* HZO (HfZrO4) [Cmmm], Al(Hf), optimal growth conditions for forming the defect: r²SCAN with HSE06 band edges defect formation enthalpy with the Fermi energy at midgap 0.59 eV